Calculated properties

Crystal & Space group & Theory & Result \\
\hline
radium lutetium protactinium oxide Ra$_{2}$LuPaO$_{6}$ & C2/m & HSE06 & calculated least direct gap 5.41 eV \\
AgHgSI & Pmc2$_{1}$ & HSE06 & calculated least direct gap 2.49 eV \\
Cs$_{2}$TeS$_{3}$ & Cc & HSEsol & calculated least direct gap 3.36 eV; density 3.51 g/cm³ \\
RbTaF$_{6}$ (rubidium hexafluorotantalate) & Fm$\bar{3}$m & HSE06 & calculated least direct gap 8.86 eV; density 2.96 g/cm³ \\
ReO3-type iron trifluoride & Pm$\bar{3}$m & r²SCAN+U & calculated least direct gap 4.29 eV \\
BeInAlTe4 & I-4 & HSE06 & calculated least direct gap 1.92 eV \\
thallium barium protactinium oxide TlBa$_{2}$PaO$_{6}$ & R$\bar{3}$ & HSE06 & calculated least direct gap 4.17 eV \\
KSc2F7 & Cmmm & r²SCAN & calculated least direct gap 6.37 eV \\
cesium manganese oxide CsMn$_{3}$O$_{6}$ & Cm & r²SCAN & calculated least direct gap 0.66 eV \\
lanthanum yttrium sulfide LaY$_{3}$S$_{6}$ & P2$_{1}$/m & HSE06 & calculated least direct gap 1.86 eV; density 4.15 g/cm³; energy above competing phases -8 meV/atom \\
rubidium iron fluoride Rb$_{2}$FeF$_{5}$ & P4/mmm & r²SCAN+U & calculated least direct gap 3.42 eV \\
sodium bismuth vanadium oxide Na$_{3}$Bi$_{3}$V$_{2}$O$_{10}$ & Amm2 & r²SCAN+U & calculated least direct gap 1.58 eV \\